As2 Er1 Ni2 (I4/mmm); LDA (remark: 4f moments left out); magnetic moment: 0.0 μB/atom
surface of H–Si(NH)–O–Si–Cl dimers; VASP (PBE, half hole); N 1s shift: -1.39 eV; Si 2p shift of the left atom: 1.15 eV
Pd deposited on Rh(100) at 363 K and 0.001 ML/s; PBE; terrace barrier: 0.725 eV
rhombohedral yttrium oxyfluoride (R-3m); r2SCAN; density: 5.23 g/cm³; energy above competing phases: -27 meV/atom; cohesive energy: 6.81 eV/atom [lab value: density 5.23 g/cm³ (rhombohedral, powder, X-ray density, X-ray diffraction)]
In1 Rh2 Te1 (P4/nmm); PBE; magnetic moment: 0.0 μB/atom
Au1 N1 Te1 Th1(001) slab (P4/nmm); band alignment in G0W0 (on r²SCAN's bands); ionisation energy by G0W0: 5.37 eV; electron affinity by G0W0 at the most stable face: 4.02 eV
CsLaAu4 (P6/mmm), (0001) surface; r2SCAN; surface energy: 0.3 J/m2
HfO2: the (−111) surface of monoclinic HfO2 with 1 C, 1 O and 2 H added, structure 2343cc; our DFT code (PBEsol); energy from the start: -1.17 eV